Computed values

BaSe2Te in C2/c, (001) surface plane, film 3.6 angstroms in thickness by PET-OMat-S (machine-learned potential) → surface energy σ 0.20 J/m2
Ba4SiCl4 in C2/m, (001) surface, 9.7 Å film by PET-MAD-S 1.6+D3(BJ) (machine-learned potential) → surface energy σ 0.19 J/m2
BrCl3Cs4 in I4/mmm, (100) surface plane, film 10.5 angstroms in thickness by revTPSS (remark: doubtful: it includes the strain energy of another functional's geometry) → surface energy σ 0.07 J/m2
Ga4LaTi2 in I4/mmm, (101) surface plane, film 12.7 angstroms in thickness by r2SCAN meta-GGA → surface energy σ 1.30 J/m2
Sc5ZrP6 in C2/m, (010) surface, 5.6 Å film by HSE06 hybrid DFT (remark: doubtful: it includes the strain energy of another functional's geometry) → surface energy σ 1.74 J/m2
Al2NiPt in Fm-3m, (110) surface plane, film 4.2 angstroms in thickness by r2SCAN meta-GGA → surface energy σ 1.52 J/m2
AuIn2Ni in P-3m1, (11-20) surface plane, film 6.2 angstroms in thickness by DFT (PBEsol) → surface energy σ 1.01 J/m2
Sn3Sb2Se6 in P-31m, (10-10) surface, 12.1 Å film by r2SCAN meta-GGA (remark: doubtful: the cell's symmetry or starting geometry may have kept it from a lower structure) → surface energy σ 0.41 J/m2